Simulation summary

When Sn2ZrGeSi2N8 [Pm] is calculated with LDA, the enthalpy of formation is -0.8 eV per atom. We ran LDA on ScInN2 [Pmmn] and found that its enthalpy of formation is -1.1 eV per atom. When NbWMo2O8 [P1] is calculated with PBE+D3(BJ), the enthalpy of formation is -2.0 eV per atom. When Cd3WN4 [Pmn21] is calculated with PET-OMat-S (machine-learned potential), the atomic volume is 16 A^3/atom. When the (010) facet of Cd2Mg3O5 [Immm] (d_slab = 4.4 Å) is calculated with PBEsol, the mean NN distance is 2.145 angstrom, the distance between the top and bottom atomic planes of the slab is 2.382 angstrom and the min. internuclear distance is 2.069 angstrom. When the (100) facet of Al4ZnCu [I422] (d_slab = 9.1 Å) is calculated with PBE+D3(BJ), the computed bandgap energy is 0.0 eV. We ran rev-vdW-DF2 on an isolated sheet of GeBiSbSe4 [R3m] (2-layer) (remark: doubtful) and found that its electron work function is 5.9 eV. When InAg2 [R-3m] is calculated with PW91, the average DOS within approximately ±0.2 eV of the Fermi level is 0.331 states/eV per atom and the ⟨vF⟩ is 11.03 10⁵ m/s. We ran WC on the (001) surface of C54 TiGe2 [Fddd] (10.9 Å film) (remark: doubtful: it includes the strain energy of another functional's geometry) and found that its surface energy σ is 1.7 J/m2. We ran PBEsol on linnaeite (cobalt(II,III) sulfide) and found that its lattice parameter a is 9.148 angstrom. Experiment gives it a = 9.416 Å (spinel). When the (100) surface of SrCaTi2O6 [I-42m] (8.1 Å film) is calculated with r2SCAN, the surface energy σ is 1.2 J/m2. When the V(Ge)⁰ defect (site 2 of 3) in Ge5Si9 [C2] (silicon-rich, 28 atoms/cell) is calculated with WC (remark: doubtful: it includes the strain energy of another functional's geometry), the energy of formation is 3.6 eV. We ran optB86b-vdW on Ru2CaGe2 [I4/mmm] and found that its average DOS within approximately ±0.4 eV of the Fermi level is 0.545 states/eV per atom. We ran RPBE on the V(N)⁰ defect (next to 2 Al and 2 B) in AlBN2 [Pmc21] (64-atom simulation cell) and found that its net spin magnetic moment per cell is 0.999 μ_B and its largest on-site spin moment is 0.117 μ_B. We ran r2SCAN on the (11-20) surface of wurtzite CdSe [P63mc] (6.4 Å film) and found that its CBM depth below vacuum is 3.9 eV. Experiment gives CdSe (wurtzite, P63mc) an electron affinity of 4.95 eV (300 K). When the (100) surface of InGa2Sb3 [Imm2] (4.4 Å film) is calculated with PBEsol, the CBM depth below vacuum is 3.9 eV. We ran PBEsol on the Sb(Mg) defect in HfIn2MgO6 [P-3m1] (sublattice concentration 1/4) and found that its computed largest energy gap near the Fermi level is 0.703 eV and its computed energy of the lowest unoccupied state relative to the highest occupied state is 0.000 eV. When an isolated sheet of Sb4Se5S is calculated with MACE-MPA-0 (machine-learned potential), the enthalpy of formation is -0.3 eV per atom. When the (11-20) facet of Ga2S3 (digallium trisulfide) [R-3c] (d_slab = 6.2 Å) is calculated with HSE06@PBE, the CBM depth below vacuum is 4.7 eV. We ran PBE on GeSc2SeTe3 [Imm2] and found that its enthalpy of formation is -0.9 eV per atom. When the (100) facet of wurtzite-derived magnesium germanium nitride (d_slab = 5.5 Å) is calculated with LDA, the IP is 5.0 eV. When PtZrS2Se2 [P-3m1] is calculated with LDA, the average DOS within approximately ±0.4 eV of the Fermi level is 0.169 states/eV per atom. We ran HSE06@PBE on an isolated sheet of 2H-tungsten(IV) telluride [P63/mmc] (1L) and found that its IP is 4.8 eV. We ran PBEsol on the (001) surface of rock-salt TiC [Fm-3m] (8.6 Å film) and found that its surface energy σ is 1.9 J/m2. Experimentally, TiC (Fm-3m) has a mean surface energy of 1.19 J/m² (polycrystal).